Calculated properties

| Formula | Space group | Theory | ħω_p [eV] | Root-mean-square Fermi velocity [×10⁵ m/s] | Product of resistivity and mean free path [×10⁻¹⁶ Ω m²] | ħω_p,min [eV] | Drude plasma energy (maximum over directions) [eV] | Resistivity scaling figure of merit ρλ for the best axis [×10⁻¹⁶ Ω m²] |
|---|---|---|---|---|---|---|---|---|
| chromium selenide Cr5Se8 | C2/m | r²SCAN | 1.71 | 2.86 | 51.8 | 1.62 | 1.77 | 48.1 |